- gas-phase reaction SbH2(OMe) → SbH2 + OMe: a collision-limit estimate on PBE0-D3(BJ) (remark: not checked against measurements) log10 of the upper limit to the high-pressure-limit rate constant (s⁻¹) at 200 °C -9.6, log10 of the upper limit to the high-pressure-limit rate constant (s⁻¹) at 300 °C -4.8, log10 of the upper limit to the high-pressure-limit rate constant (s⁻¹) at 400 °C -1.4
- the gas-phase reaction WOF4(thf) → WOF4 + THF, thf: tetrahydrofuran: a collision-limit estimate on ωB97M(2)//PBE0-D3(BJ) (remark: not checked against measurements) log10 of the upper limit to the high-pressure-limit rate constant (s⁻¹) at 200 °C 6.9, log10 of the upper limit to the high-pressure-limit rate constant (s⁻¹) at 300 °C 8.9, log10 of the upper limit to the high-pressure-limit rate constant (s⁻¹) at 400 °C 10.3
- gas-phase reaction Ti(NMe2)3(NEt2) → Ti(NMe2)3 + NEt2: a collision-limit estimate on CCSD(T)//PBE0-D3(BJ) (remark: not checked against measurements) log10 of the upper limit to the high-pressure-limit rate constant (s⁻¹) at 200 °C -18.8, log10 of the upper limit to the high-pressure-limit rate constant (s⁻¹) at 300 °C -12.1, log10 of the upper limit to the high-pressure-limit rate constant (s⁻¹) at 400 °C -7.3
- gas-phase reaction Sb(iPr)3 → Sb(iPr)2 + iPr: a collision-limit estimate on ωB97M(2)//PBE0-D3(BJ) (remark: not checked against measurements) log10 of the upper limit to the high-pressure-limit rate constant (s⁻¹) at 200 °C -4.7, log10 of the upper limit to the high-pressure-limit rate constant (s⁻¹) at 300 °C -0.3, log10 of the upper limit to the high-pressure-limit rate constant (s⁻¹) at 400 °C 2.7
- gas-phase reaction Si(NEt2)4 → Si(NEt2)3 + NEt2: a collision-limit estimate on r2SCAN-D4//PBE0-D3(BJ) (remark: not checked against measurements) log10 of the upper limit to the high-pressure-limit rate constant (s⁻¹) at 200 °C -17.9, log10 of the upper limit to the high-pressure-limit rate constant (s⁻¹) at 300 °C -11.0, log10 of the upper limit to the high-pressure-limit rate constant (s⁻¹) at 400 °C -6.1
- the gas-phase reaction Hf(SiMe3)Cl3 → HfCl3 + SiMe3: a collision-limit estimate on r2SCAN-D4//PBE0-D3(BJ) (remark: not checked against measurements) log10 of the upper limit to the high-pressure-limit rate constant (s⁻¹) at 200 °C -7.2, log10 of the upper limit to the high-pressure-limit rate constant (s⁻¹) at 300 °C -2.6, log10 of the upper limit to the high-pressure-limit rate constant (s⁻¹) at 400 °C 0.6
- gas-phase reaction Co(mmp)2 → Co(mmp) + mmp, mmp: 1-methoxy-2-methyl-2-propoxo: a collision-limit estimate on r2SCAN-D4//PBE0-D3(BJ) (remark: not checked against measurements; a ground state's spin is unsure) log10 of the upper limit to the high-pressure-limit rate constant (s⁻¹) at 200 °C -26.2, log10 of the upper limit to the high-pressure-limit rate constant (s⁻¹) at 300 °C -17.9, log10 of the upper limit to the high-pressure-limit rate constant (s⁻¹) at 400 °C -12.1
- gas-phase reaction Ru(PhEt)(chd) → Ru(PhEt) + chd, PhEt: ethylbenzene, chd: 1,3-cyclohexadiene: a collision-limit estimate on PBE0-D3(BJ) (remark: not checked against measurements) log10 of the upper limit to the high-pressure-limit rate constant (s⁻¹) at 200 °C -17.5, log10 of the upper limit to the high-pressure-limit rate constant (s⁻¹) at 300 °C -10.8, log10 of the upper limit to the high-pressure-limit rate constant (s⁻¹) at 400 °C -6.1
- the gas-phase reaction MoO(OMe)4 → MoO(OMe)3 + OMe: a collision-limit estimate on r2SCAN-D4//PBE0-D3(BJ) (remark: not checked against measurements) log10 of the upper limit to the high-pressure-limit rate constant (s⁻¹) at 200 °C -11.3, log10 of the upper limit to the high-pressure-limit rate constant (s⁻¹) at 300 °C -5.8, log10 of the upper limit to the high-pressure-limit rate constant (s⁻¹) at 400 °C -2.0
- the gas-phase reaction TaCl5(NH3) → TaCl5 + NH3: a collision-limit estimate on CCSD(T)//PBE0-D3(BJ) (remark: not checked against measurements) log10 of the upper limit to the high-pressure-limit rate constant (s⁻¹) at 200 °C 5.0, log10 of the upper limit to the high-pressure-limit rate constant (s⁻¹) at 300 °C 7.2, log10 of the upper limit to the high-pressure-limit rate constant (s⁻¹) at 400 °C 8.7
- gas-phase reaction Co(CO)2(NO)(N2) → Co(CO)(NO)(N2) + CO: a collision-limit estimate on r2SCAN-D4//PBE0-D3(BJ) (remark: not checked against measurements; the functionals disagree widely; the program warned about an electronic state) log10 of the upper limit to the high-pressure-limit rate constant (s⁻¹) at 200 °C -0.9, log10 of the upper limit to the high-pressure-limit rate constant (s⁻¹) at 300 °C 2.5, log10 of the upper limit to the high-pressure-limit rate constant (s⁻¹) at 400 °C 4.8
- gas-phase reaction Si(NMe2)2(OiPr)2 → Si(NMe2)2(OiPr) + OiPr: a collision-limit estimate on ωB97M-V//PBE0-D3(BJ) (remark: not checked against measurements) log10 of the upper limit to the high-pressure-limit rate constant (s⁻¹) at 200 °C -37.3, log10 of the upper limit to the high-pressure-limit rate constant (s⁻¹) at 300 °C -27.1, log10 of the upper limit to the high-pressure-limit rate constant (s⁻¹) at 400 °C -19.9
- the gas-phase reaction NbCl4(SH) → NbCl4 + SH: a collision-limit estimate on PBE0-D3(BJ) (remark: not checked against measurements) log10 of the upper limit to the high-pressure-limit rate constant (s⁻¹) at 200 °C -5.5, log10 of the upper limit to the high-pressure-limit rate constant (s⁻¹) at 300 °C -1.4, log10 of the upper limit to the high-pressure-limit rate constant (s⁻¹) at 400 °C 1.4
- the gas-phase reaction Mo(NH2)6 → Mo(NH2)5 + NH2: a collision-limit estimate on r2SCAN-D4//PBE0-D3(BJ) (remark: not checked against measurements) log10 of the upper limit to the high-pressure-limit rate constant (s⁻¹) at 200 °C 2.3, log10 of the upper limit to the high-pressure-limit rate constant (s⁻¹) at 300 °C 5.5, log10 of the upper limit to the high-pressure-limit rate constant (s⁻¹) at 400 °C 7.7
- gas-phase reaction Zr(MeCp)2Me(OMe) → Zr(MeCp)2(OMe) + Me: a collision-limit estimate on r2SCAN-D4//PBE0-D3(BJ) (remark: not checked against measurements) log10 of the upper limit to the high-pressure-limit rate constant (s⁻¹) at 200 °C -6.6, log10 of the upper limit to the high-pressure-limit rate constant (s⁻¹) at 300 °C -2.3, log10 of the upper limit to the high-pressure-limit rate constant (s⁻¹) at 400 °C 0.8
- the gas-phase reaction SeMe(SiMe3) → SeMe + SiMe3: a collision-limit estimate on ωB97M-V//PBE0-D3(BJ) (remark: not checked against measurements) log10 of the upper limit to the high-pressure-limit rate constant (s⁻¹) at 200 °C -18.3, log10 of the upper limit to the high-pressure-limit rate constant (s⁻¹) at 300 °C -11.9, log10 of the upper limit to the high-pressure-limit rate constant (s⁻¹) at 400 °C -7.4
- gas-phase reaction Ta(SiCl3)Cl4 → TaCl4 + SiCl3: a collision-limit estimate on PBE0-D3(BJ) (remark: not checked against measurements) log10 of the upper limit to the high-pressure-limit rate constant (s⁻¹) at 200 °C -0.9, log10 of the upper limit to the high-pressure-limit rate constant (s⁻¹) at 300 °C 2.6, log10 of the upper limit to the high-pressure-limit rate constant (s⁻¹) at 400 °C 5.1
- gas-phase reaction Cr(CO)5(OH2) → Cr(CO)4(OH2) + CO: a collision-limit estimate on r2SCAN-D4//PBE0-D3(BJ) (remark: not checked against measurements; a structure keeps a stray imaginary mode) log10 of the upper limit to the high-pressure-limit rate constant (s⁻¹) at 200 °C 0.9, log10 of the upper limit to the high-pressure-limit rate constant (s⁻¹) at 300 °C 3.8, log10 of the upper limit to the high-pressure-limit rate constant (s⁻¹) at 400 °C 5.9
- gas-phase reaction Pb(OEt)4 → Pb(OEt)3 + OEt: a collision-limit estimate on r2SCAN-D4//PBE0-D3(BJ) (remark: not checked against measurements) log10 of the upper limit to the high-pressure-limit rate constant (s⁻¹) at 200 °C 4.4, log10 of the upper limit to the high-pressure-limit rate constant (s⁻¹) at 300 °C 7.3, log10 of the upper limit to the high-pressure-limit rate constant (s⁻¹) at 400 °C 9.4
- gas-phase reaction Zr(OH)(OMe)3 → Zr(OH)(OMe)2 + OMe: a collision-limit estimate on r2SCAN-D4//PBE0-D3(BJ) (remark: not checked against measurements) log10 of the upper limit to the high-pressure-limit rate constant (s⁻¹) at 200 °C -30.0, log10 of the upper limit to the high-pressure-limit rate constant (s⁻¹) at 300 °C -21.3, log10 of the upper limit to the high-pressure-limit rate constant (s⁻¹) at 400 °C -15.2
- gas-phase reaction Li(OMe) → Li + OMe: a collision-limit estimate on r2SCAN-D4//PBE0-D3(BJ) (remark: not checked against measurements) log10 of the upper limit to the high-pressure-limit rate constant (s⁻¹) at 200 °C -21.8, log10 of the upper limit to the high-pressure-limit rate constant (s⁻¹) at 300 °C -15.1, log10 of the upper limit to the high-pressure-limit rate constant (s⁻¹) at 400 °C -10.4
- the gas-phase reaction Zn(acnac)2 → Zn(acnac) + acnac, acnac: 4-methylamino-3-penten-2-onato: a collision-limit estimate on PBE0-D3(BJ) (remark: not checked against measurements) log10 of the upper limit to the high-pressure-limit rate constant (s⁻¹) at 200 °C -22.7, log10 of the upper limit to the high-pressure-limit rate constant (s⁻¹) at 300 °C -15.0, log10 of the upper limit to the high-pressure-limit rate constant (s⁻¹) at 400 °C -9.7
- gas-phase reaction ScCp2(NEtMe) → ScCp2 + NEtMe: a collision-limit estimate on PBE0-D3(BJ) (remark: not checked against measurements) log10 of the upper limit to the high-pressure-limit rate constant (s⁻¹) at 200 °C -11.4, log10 of the upper limit to the high-pressure-limit rate constant (s⁻¹) at 300 °C -5.8, log10 of the upper limit to the high-pressure-limit rate constant (s⁻¹) at 400 °C -1.9
- gas-phase reaction VCl → V + Cl: a collision-limit estimate on ωB97M-V//PBE0-D3(BJ) (remark: not checked against measurements; a ground state's spin is unsure) log10 of the upper limit to the high-pressure-limit rate constant (s⁻¹) at 200 °C -31.4, log10 of the upper limit to the high-pressure-limit rate constant (s⁻¹) at 300 °C -23.4, log10 of the upper limit to the high-pressure-limit rate constant (s⁻¹) at 400 °C -17.7